r²SCAN+SOC run on Pd3PtS4 (P4_2/m, tetragonal) (remark: The undoped crystal's own electrons and holes change the coefficient by 10 μV/K or more up to 10¹⁹ per cm³ at 300 K, up to 10²⁰ at 600 K and up to 10²⁰ at 900 K, and the second set's often at heavier doping and lower temperature too. Those values, of which some even have their sign reversed, hang on the gap, and on giving electrons and holes the same relaxation time. r2SCAN usually makes a gap too narrow. HSE06 gives these bands a gap of 0.76 eV) finished: undoped electrical conductivity over relaxation time along the a axis at room temperature = 0.36 ×10¹⁸ per Ω m s, undoped electrical conductivity over relaxation time along the a axis at 600 K = 2.0 ×10¹⁸ per Ω m s, undoped electrical conductivity over relaxation time along the a axis at 900 K = 4.4 ×10¹⁸ per Ω m s, relaxation-time-normalized electrical conductivity of the undoped crystal parallel to the c axis at room temperature = 0.76 ×10¹⁸ per Ω m s, relaxation-time-normalized electrical conductivity of the undoped crystal parallel to the c axis at 600 K = 3.9 ×10¹⁸ per Ω m s, relaxation-time-normalized electrical conductivity of the undoped crystal parallel to the c axis at 900 K = 8.6 ×10¹⁸ per Ω m s
r2SCAN meta-GGA run on half-Heusler HfRhSb (F-43m, cubic), absolute temperature 600 K finished: frequency at 50% cumulative lattice thermal conductivity for 100 nm grains = 90 cm-1, frequency at 90% cumulative lattice thermal conductivity for 100 nm grains = 152 cm-1